3C-silicon carbide (space group F-43m, no. 216), scandium substituting for silicon, charge state -1 by r2SCAN -> off-center displacement of Sc 0.01 Å